DFT results

[DFT-r2SCAN] cubic SnTi3C [Pm-3m]: computed E_gap = 0.00 eV